Simulation summary

## LaAgO3 (R-3c)
DFT (r2SCAN) results
D(EF): 0.16 per eV per atom

## SrCaRu2O8 (P-3m1)
hybrid DFT (HSE06) results
largest unsigned sphere-projected magnetic moment among ruthenium sites: 0.81 μ_B
largest unsigned sphere-projected magnetic moment among oxygen sites: 0.27 μ_B